Computed values

crystal & symmetry & system & functional & remark & result \\
\hline
rhombohedral AlF$_3$ & - & $\mathrm{C_{F}}$ defect, in the growth that favours it most, with chemical potentials relative to the elements of 0 eV for C and -5.04 eV for F & r2SCAN with HSE06 band edges & not checked against measurements & formation energy with Fermi level at valence band top (charge +1) 1.44 eV; formation energy with Fermi level at valence band top (charge 0) 6.16 eV; formation energy with Fermi level at valence band top (charge -1) 12.91 eV; formation energy with Fermi level at valence band top (charge -2) 22.35 eV; formation energy with Fermi level in mid gap 6.16 eV \\
AlAs & F-43m & Be_Al at the (111) intrinsic stacking fault, charge -1 & HSE06 on r2SCAN geometries & not checked against measurements & segregation energy (on the site nearest the fault plane, negative if bound, from the side of the polar fault on which the guest's energy is lower) 0.049 eV; segregation energy (on the lowest site near the fault, negative if bound, from the side of the polar fault on which the guest's energy is lower) 0.022 eV \\